Computed values

Mo1 Si2 [I4/mmm], cleavage along a (001) plane doped with Fe at Mo sites, C11b structure, 2.44 Fe per nm² or 1 per 4 primitive cells of the plane, charge-neutral cell, cleaved between atomic planes 1.33 Å apart, Si-terminated on both sides; PBEsol on rescaled r2SCAN geometries (remark: not checked against measurements); W_sep(with Fe) − W_sep(pure) per Fe atom for rigid cleavage -0.81 eV; σ_max of the rigid traction–separation curve (estimated at the r²SCAN peak position) 33.9 GPa; relative change in cohesive strength vs. the pure crystal (estimated at the r2SCAN peak-stress separation) -5.3 %